With rev-vdW-DF2, we obtain for the dissociation of adsorbed MoH(CO)3 into adsorbed Mo(CO)3 and H on Mo(110) (remark: this method missed its lab check) a transition-state energy relative to the adsorbed reactant of 0.29 eV.

Calculations on the reaction AlH(N(CH3)3)* → Al(N(CH3)3)* + H* on Ru(0001) with optB88-vdW//rev-vdW-DF2 (remark: the same calculation in rev-vdW-DF2 missed its lab check) yield a transition-state energy relative to the adsorbed reactant of 0.10 eV.